We ran PET-OMAD-S+D3(BJ) (machine-learned potential) on a sheet of γ-In2S3 (P-3m1) (3 layers) and found that its energy of cleavage is 0.54 J/m².
In experiments on bulk Ge2Sb2Te5 (hexagonal, P-3m1), the optical gap is 0.5 eV. When the (010) surface of Ge2Sb2Te5 (Cm) (6.0 Å film) is calculated with HSE, the calculated minimum direct band gap is 0.703 eV.
When Se3S (Im-3m) is calculated with GGA-PBEsol, the B0 is 86 GPa.
When the neutral silicon vacancy (V_Si) in WGeSi (I4mm) (27-atom cell, chemical potentials of the pure elements) is calculated with PET-OMat-S (machine-learned potential), the ΔEf is 1.55 eV.
When ScSbTe3 (P2/m) is calculated with PBE+D3(BJ), the mean Sc–neighbor distance (6 nearest neighbors) is 2.941 Å.
Measurements on CuI (F-43m) find an ionisation energy of 6 eV (photoemission threshold). When a 2D sheet of CuI (P3m1) (1 layer thick) is calculated with HSE, the valence band maximum below the vacuum level is 5.60 eV.
When BaCa3Ti4O12 (Im-3m) is calculated with r²SCAN (remark: doubtful: the cell and its end members may not have kept one structure), the mixing energy relative to BaTiO3 and CaTiO3 in the Pm-3m structure is 8.775 meV/atom.
We ran revPBE on InGaP2N4O2 (P1) and found that its mixing energy relative to GaPN2O and InPN2O in the Cm structure is -1.235 meV/atom.
When Al2BN3 (Cmc2_1) is calculated with MACE-MPA-0+D3(BJ) (machine-learned potential), the V/N is 8.6 A^3/atom.
We ran r²SCAN on a neutral P vacancy in LiFeP (P4/nmm) (24-atom cell) (remark: doubtful) and found that its DOS spin polarization near EF is -1.23 %, its net spin magnetic moment per cell is 4.579 μ_B and its largest local spin magnetic moment μ_spin is 2.297 μ_B.
Measurements on MgO (Fm-3m) find an electron affinity of 1 eV. When the (10-10) facet of h-BN-type MgO (9.1 Å thick film) is calculated with GGA-PBEsol, the conduction band minimum below the vacuum level is 2.23 eV.
We ran GGA-PBEsol on In3GaAs2P2 (Amm2) and found that its D_calc is 5.126 g/cm^3, its nearest-neighbor distance averaged over all atoms is 2.495 Å, its a-axis length is 4.157 Å, its b is 8.293 Å, its lattice constant c is 11.76 Å and its mean P–neighbor distance (4 nearest neighbors) is 2.516 Å.
We ran MACE-MPA-0 (machine-learned potential) on Ti3W (Fm-3m) (remark: doubtful: the cell and its end members may not have kept one structure) and found that its mixing energy relative to W and Ti in the Im-3m structure is -23.21 meV/atom.
When the neutral sulfur self-interstitial (S_i) in Mo2SBr2 (Cmcm) (30-atom cell, chemical potentials of the pure elements) is calculated with r2SCAN+D3(BJ), the ΔEf is 1.06 eV.
We ran HSE06@PBE on Cd3SSeTe (Cm) and found that its calculated band gap is 1.28 eV.
When a neutral germanium-on-silicon antisite (Ge_Si) in ordered Ge0.5Si0.5O2 (P2_1/c) (36-atom cell, chemical potentials of the pure elements) is calculated with AM05 (remark: doubtful: it includes the strain energy of another functional's geometry), the ΔEf is 3.31 eV.
When GdCoNi4 (Cmmm) is calculated with GGA-PBEsol, the mean Ni–neighbor distance (6 nearest neighbors) is 2.405 Å.
When Na8SnGeO6 (P1) is calculated with SevenNet-0 (machine-learned potential), the Voigt–Reuss–Hill shear modulus is 16.89 GPa, the Hill Young's modulus EH is 42.92 GPa, the highest Γ-point phonon frequency of the simulation cell is 577.2 cm⁻¹, the mixing energy relative to Na4SnO3 and Na4GeO3 in the P1 structure is 2.017 meV/atom, the Voigt-Reuss-Hill Poisson ratio ν_VRH is 0.270 and the polycrystalline longitudinal elastic wave velocity vl is 4.254 km s⁻¹.
When the neutral silicon vacancy (V_Si) (site 6 of 6) in Pt5Ni3Ge2Si6 (Pm) (32-atom cell, chemical potentials of the pure elements) is calculated with r²SCAN (remark: doubtful: it includes the strain energy of another functional's geometry), the ΔEf is 1.14 eV.
We ran PET-OMat-S (machine-learned potential) on K4Na4AsPCl2 (Pm) and found that its vt (polycrystal) is 1.655 km s⁻¹ and its θD^el is 173.9 K.
We ran r²SCAN on TiIn3O6 (R3) (remark: doubtful: it includes the strain energy of another functional's geometry) and found that its formation energy per atom is -2.10 eV/atom.
When a (110)-oriented slab of InP (about 8 Å thick, with arsenic in place of the outermost phosphorus) is calculated with r²SCAN, the valence band maximum below the vacuum level is 5.25 eV.
We ran DFT-LDA on a sheet of YScCl2 (P2/m) (1 layer) and found that its DOS within ~0.2 eV of EF is 1.067 states/eV per atom.
When Si12ON15 (Pm) is calculated with GGA-PBE (remark: doubtful), the largest local spin magnetic moment μ_spin is 0.007 μ_B.